MgPtIn4 [I4/mcm, no. 140], cobalt substituting for platinum (CoPt), 1 in 4
functional: r2SCAN meta-GGA
density of states within about 0.4 eV of the Fermi level: 0.449 states/eV per atom

(110)-oriented HfZr3N4 surface [P4/mmm, no. 123], 11.4 Å film
functional: DFT-LDA
work function: 2.7 eV

L21 MnPd2In
functional: r2SCAN meta-GGA
density of states within about 0.2 eV of the Fermi level: 0.408 states/eV per atom
mean Fermi velocity: 8.581 10⁵ m/s
spin polarisation near the Fermi level: -17.30 %
largest spin moment on one atom: 4.311 μB
experiment: ordered moment 4.3 μB (cubic, for Mn, 4.2 K)

V3Ru [Fm-3m], neutral V vacancy (next to 8 V), 32-atom cell, Ru-rich
functional: HSE06 hybrid DFT
remark: doubtful: it includes the strain energy of another functional's geometry
formation energy: 2.0 eV

(11-20)-oriented HgIn4P4S surface [R3m, no. 160], 4.2 Å film
functional: DFT-LDA
remark: doubtful: it includes the strain energy of another functional's geometry
surface energy: 0.6 J/m2

Ni2AuIn2 [P3m1, no. 156], platinum substituting for gold (PtAu) (6-fold site), 1 in 6
functional: r2SCAN meta-GGA
lattice constant a: 4.296 Å
lattice constant c: 10.54 Å
mean distance from the doped site to its 6 nearest neighbours: 2.577 Å
change in volume per atom: -0.596 %

ZrTi3Mn2 [P4/mmm]
functional: r2SCAN meta-GGA
lattice constant a: 3.009 Å
lattice constant c: 10.24 Å
density: 6.175 g/cm³
mean distance to the nearest neighbour: 2.607 Å
mean distance from Zr to its 12 nearest neighbours: 3.080 Å

Ca2LaNbO6 [Pc, no. 7], chlorine substituting for oxygen (ClO) (site 6 of 6), 1 in 24
functional: HSE06 hybrid DFT
calculated widest gap near the Fermi level: 3.656 eV
calculated gap between filled and empty levels: 1.495 eV
net spin moment of the cell: 1 μB
largest spin moment on one atom: 0.501 μB

GeSiC [I4_1md, no. 109]
functional: HSE06 hybrid DFT
density of states within about 0.2 eV of the Fermi level: 0.056 states/eV per atom

PuNiC2 [Amm2, no. 38]
functional: rVV10
density of states within about 0.2 eV of the Fermi level: 1.159 states/eV per atom
mean Fermi velocity: 1.153 10⁵ m/s
spin polarisation near the Fermi level: 74.07 %
largest spin moment on one atom: 4.513 μB

Ir2AgZn9 [P4/mmm, no. 123], cadmium substituting for zinc (CdZn) (site 1 of 4), 1 in 36
functional: DFT (PBEsol)
substitution energy: 0.2 eV

Ba3MoO6 [C2/m]
functional: PET-OMat-S (machine-learned potential)
bulk modulus: 89 GPa

(100)-oriented high-pressure uranyl oxide surface, 7.8 Å film
functional: r²SCAN+rVV10
surface energy: 0.9 J/m2

rhombohedral B13C2, nitrogen substituting for boron (NB) (next to 6 B), 7.69% N
functional: TM
density of states within about 0.4 eV of the Fermi level: 0.066 states/eV per atom

Ag5Cu4 [Fmm2], (010) surface, 11.8 Å film
functional: HSE12
density of states within about 0.2 eV of the Fermi level: 0.244 states/eV per atom

Fe4Pt3Pd2 [C2/m], (001) surface, 7.7 Å film
functional: DFT (PBEsol)
work function: 5.0 eV

MgCuIn4 [I4/mcm], neutral In vacancy, 24-atom cell, from the pure elements
functional: DFT (PBEsol)
formation energy: 0.7 eV

HgZn3Te4 [Pmm2, no. 25]
functional: vdW-DF3-opt1
volume: 30 Å³/atom

α-CTa2 [P-3m1], neutral Ta vacancy, 27-atom cell
functional: DFT (PBEsol)
density of states within about 0.4 eV of the Fermi level: 0.420 states/eV per atom

In7GaAs5Sb3 [Pm, no. 6], sulfur substituting for arsenic (SAs) (site 4 of 5), 1 in 10
functional: HSE06 hybrid DFT
remark: doubtful
substitution energy: 0.2 eV

(100)-oriented LaNi2Si2 surface [P4/nmm, no. 129], 6.1 Å film
functional: r²SCAN+rVV10
density of states within about 0.2 eV of the Fermi level: 0.615 states/eV per atom

(10-10)-oriented NbTi2C3 surface [P-3m1, no. 164], 13.3 Å film
functional: HSE06 hybrid DFT
calculated band gap: 0.0 eV

(110)-oriented NbPd2 surface [I4/mmm, no. 139], 9.4 Å film
functional: HSE06 hybrid DFT
work function: 4.7 eV

Ti2As [Pnma], (001) surface, 8.1 Å film
functional: r²SCAN+SOC
remark: doubtful: it includes the strain energy of another functional's geometry
surface energy: 1.8 J/m2